DFT results

Calculations on F6K2Sr (P-1) with r2SCAN yield a volume per atom of 16.3 A^3/atom.
With r²SCAN+rVV10, we obtain for AcH2I3 (C2/m) an occupied I 5p band center relative to the valence band maximum of -1.14 eV.
With r2SCAN, we obtain for CaNiSn (Pnma) a 3d-projected local density of states at the Fermi level per eV per calcium atom of 0.33, a 3d-projected local density of states at the Fermi level per eV per nickel atom of 0.55, a 5s-projected local density of states at the Fermi level per eV per tin atom of 0.036 and a 5p-projected local density of states at the Fermi level per eV per tin atom of 0.56.
With r2SCAN, we obtain for RuS8V4 (P6_3/mmc) a m(Ru) of 0.06 μB.
With r2SCAN, we obtain for AuNV3 (Cmmm) a 3d orbital population per V atom (occupied states) of 3.8, a mean energy of the filled vanadium 3d states measured from the Fermi level of -2.11 eV, a 5d orbital population per Au atom (occupied states) of 9.5, a mean energy of the filled gold 5d states measured from the Fermi level of -5.38 eV, a 2p orbital population per N atom (occupied states) of 4.2 and a mean energy of the filled nitrogen 2p states measured from the Fermi level of -6.19 eV.
Calculations on Al3Ca5Ga2Sn (P-6m2) with r2SCAN yield a L* of 79, an a* of -5, a CIELAB b* (+ yellow, − blue) of 1 and a CIE 1976 a,b chroma of 5.
With r2SCAN, we obtain for NbO6SbSr (P-31c) a Pugh's ratio B/G of 2.24, a speed of sound (longitudinal) of 5.58 km/s, a transverse acoustic velocity of 2.96 km/s, a mean acoustic wave velocity of 3.30 km/s, a Debye characteristic temperature of 403 K and an amorphous limit of the lattice thermal conductivity of 1.1 W m⁻¹ K⁻¹.
With r2SCAN, we obtain for Li2ScNpSe4 (P2/m) a DOS effective mass m_d* of the conduction band of 0.47 m₀, a N_C (300 K) of 8.2e+18 per cm³, a separation between the lowest conduction band and the next one of the same spin of 0.08 eV, an E_CBM(opposite spin) − E_CBM of 0.23 eV, a m_h of 0.67 m₀ and an effective hole mass for density of states calculations of 1.0 m₀.
Calculations on CeK2O8P2 (P2_1/c) with r²SCAN shifted to the HSE06 gap yield a n_a(589 nm) of 1.88, a b-axis refractive index at 589 nm of 1.95 and a n(589 nm, E ⊥ ab) of 1.96.
Calculations on Fr2AsCl5 (I4mm) with r²SCAN+rVV10 yield a DOS effective mass m_d* of the conduction band of 1.9 m₀, a N_C (300 K) of 6.5e+19 per cm³, an energy offset of the second conduction band from the first of 0.58 eV, a m_h of 2.9 m₀, an effective hole mass for density of states calculations of 6.3 m₀ and a N_V (300 K) of 3.9e+20 per cm³.
With r²SCAN shifted to the HSE06 gap, we obtain for CsLiCdP2O7 (Pmc21) a direct absorption edge (α = 1 μm⁻¹) of 6.59 eV, a computed onset–gap separation (E_onset − E_gap) of 0.96 eV, a direct absorption edge (α = 10 μm⁻¹) of 7.30 eV, a direct absorption coefficient at 589 nm of 0.00 per μm and an ideal solar cell efficiency for a 0.5 μm thick absorber with direct absorption only of 0.0 %.
Calculations on NaO8Pa2W (Cmmm) with r2SCAN yield a DOS effective mass m_d* of the conduction band of 8.6 m₀, a N_C (300 K) of 6.3e+20 per cm³, a separation between the lowest conduction band and the next one of the same spin of 0.17 eV, an E_CBM(opposite spin) − E_CBM of 0.29 eV, a m_h of 9.5 m₀ and an effective hole mass for density of states calculations of 9.3 m₀.
With r2SCAN, we obtain for Ag4In9Y11 (Cmmm) a density of states at the Fermi level of 0.59 per eV per atom.
Calculations on AgBr6KTi (P-31c) with r²SCAN+rVV10 shifted to the HSE06 gap yield a static index of refraction (electronic only) of 2.09, an ion-clamped dielectric constant of 4.37, a refractive index at a wavelength of 589 nm of 2.74, a zero-frequency electronic birefringence Δn(0) of 0.112, a birefringence (λ = 589 nm) of 0.707 and a direct absorption edge (α = 1 μm⁻¹) of 2.09 eV.
Calculations on As4Ca3Pt2Zn2 (P-3m1) with r2SCAN yield a position of the reflectivity dip of 560 nm and a reflectance at the dip of 29 %.
Calculations on HfPd4Sc3 (R-3m) with r2SCAN yield a spectral reflectance R(λ) at 450 nm of 21 %, a spectral reflectance R(λ) at 550 nm of 40 %, a spectral reflectance R(λ) at 633 nm of 58 % and a spectral reflectance R(λ) at 650 nm of 60 %.
With r2SCAN, we obtain for Au2Ga4Pd (C2/m) a spectral reflectance R(λ) at 450 nm of 61 %, a spectral reflectance R(λ) at 550 nm of 64 %, a spectral reflectance R(λ) at 633 nm of 70 % and a spectral reflectance R(λ) at 650 nm of 70 %.
Calculations on Al2GaP3 (Cc) with r2SCAN yield a bulk modulus B of 89 GPa.
With r2SCAN, we obtain for Au5La2Zn3 (Ibam) a formation energy of -0.63 eV atom⁻¹.
Calculations on PaS6Sn2Tl3 (C2/m) with r²SCAN+rVV10 yield a Pa–S nearest-neighbor distance of 2.65 angstrom, a Sn–S nearest-neighbor distance of 2.85 angstrom and a Tl–S nearest-neighbor distance of 3.15 angstrom.
With r2SCAN, we obtain for LaNiCu (Pmma) a shear modulus G of 16.1 GPa, an E-modulus of 45.3 GPa, a Poisson's ratio σ of 0.41, a calculated density of 7.27 g/cc, a B of 77.6 GPa and a universal elastic anisotropy (A_U) of 0.58.
With r2SCAN, we obtain for NaO3 (Imm2) a main component V_zz of the EFG tensor at Na of 0.28 ×10²¹ V/m², an asymmetry parameter of the electric field gradient at Na of 0.63, a Na quadrupolar coupling magnitude of 0.693 MHz and a position of the highest-frequency peak in the sodium NQR spectrum of 0.369 MHz.
With r2SCAN, we obtain for CRu2Si2Y2 (C2/m) a density of states at the Fermi level of 0.42 per eV per atom.
With r2SCAN, we obtain for CaPdAgSn (F-43m) a ratio of absorption cross-section to particle volume for a small sphere suspended in water at wavelengths of 400 to 700 nm of 27 μm²/μm³ and a ratio of absorption cross-section to particle volume for a small sphere suspended in water at wavelengths of 700 to 1350 nm of 8.3 μm²/μm³.
Calculations on NaPaRb2S4 (P2/m) with HSE06 yield a computed E_g of 2.81 eV.
With r2SCAN, we obtain for MoRh6V (P-6m2) a ratio of absorption cross-section to particle volume for a small sphere suspended in water at wavelengths of 400 to 700 nm of 5.1 μm²/μm³ and a ratio of absorption cross-section to particle volume for a small sphere suspended in water at wavelengths of 700 to 1350 nm of 2.1 μm²/μm³.
Calculations on Ga6Mg2Sc (P6/mmm) with r2SCAN yield a Mg quadrupolar coupling magnitude of 1.85 MHz, a position of the highest-frequency peak in the magnesium NQR spectrum of 0.554 MHz, a main component V_zz of the EFG tensor at Ga of 5.20 ×10²¹ V/m², an asymmetry parameter of the electric field gradient at Ga of 0.61, a Ga quadrupolar coupling magnitude of 21.5 MHz and a position of the highest-frequency peak in the gallium NQR spectrum of 11.4 MHz.
Calculations on BaCu2Sb2Se6 (P-1) with r²SCAN+rVV10 yield a 5p orbital population per Ba atom (occupied states) of 6.0, an occupied Ba 5p band center relative to the valence band maximum of -13.00 eV, a 3d orbital population per Cu atom (occupied states) of 9.8, an occupied Cu 3d band center relative to the valence band maximum of -1.86 eV, a 5s orbital population per Sb atom (occupied states) of 1.8 and an occupied Sb 5s band center relative to the valence band maximum of -8.76 eV.
With r2SCAN, we obtain for Mg2P6Pd21 (Fm-3m) an average Bader volume of Mg of 6.5 Å3, an average Bader volume of Pd of 16.6 Å3 and an average Bader volume of P of 11.7 Å3.
Calculations on Cl8NpTl2Y (P2/m) with r²SCAN+U yield a computed E_g of 2.72 eV.
Calculations on AgCrS4Sn (Imma) with r2SCAN yield a main component V_zz of the EFG tensor at Ag of -3.26 ×10²¹ V/m², an asymmetry parameter of the electric field gradient at Ag of 0.89, a main component V_zz of the EFG tensor at Cr of -0.75 ×10²¹ V/m², an asymmetry parameter of the electric field gradient at Cr of 0.01, a Cr quadrupolar coupling magnitude of 2.72 MHz and a position of the highest-frequency peak in the chromium NQR spectrum of 1.36 MHz.
With r2SCAN, we obtain for AgHf2Pd3Zr6 (P4/mmm) a ratio of absorption cross-section to particle volume for a small sphere suspended in water at wavelengths of 400 to 700 nm of 13 μm²/μm³ and a ratio of absorption cross-section to particle volume for a small sphere suspended in water at wavelengths of 700 to 1350 nm of 4.1 μm²/μm³.